First-principles data

With r2SCAN, we obtain for LiNbO3 (space group R3c) (LiNbO3-type structure, in shear on (0001) along [1-100], other stresses relaxed) a d(Nb–O) of the most stretched bond at shear strain γ = 0% of 2.135 Å, a d(Nb–O) of the most stretched bond at shear strain γ = 1.4% of 2.167 Å, a d(Nb–O) of the most stretched bond at shear strain γ = 3.5% of 2.216 Å, a d(Nb–O) of the most stretched bond at shear strain γ = 7% of 2.299 Å, a d(Nb–O) of the most stretched bond at shear strain γ = 10.5% of 2.388 Å and a d(Nb–O) of the most stretched bond at shear strain γ = 12.2% of 2.436 Å.